{"formula": "amorphous Ga-Zn oxide (Ga:Zn = 5:1)", "case": "O atom (neighbours Ga at 1.81 Å (which has 3 O), Ga at 1.82 Å (4 O), Zn at 2.05 Å (5 O); 3.06 Å from the defect) at an O vacancy holding one H (charge 0; as H on metal; the missing O was bonded to 2 Ga and 1 Zn; nearest metals Ga at 1.6 Å, Ga at 1.9 Å, Zn at 2.3 Å, Ga at 3.0 Å and Ga at 3.3 Å)", "xc": "HSE06 on r2SCAN geometries", "remark": "not checked against measurements; a learned potential made the glass; this form is never the stable one in HSE06", "isotropic ¹⁷O hyperfine coupling [MHz]": -23.3, "principal ¹⁷O hyperfine value (smallest in size) [MHz]": -11.4, "principal ¹⁷O hyperfine value (middle in size) [MHz]": -12.0, "principal ¹⁷O hyperfine value (largest in size) [MHz]": -46.5}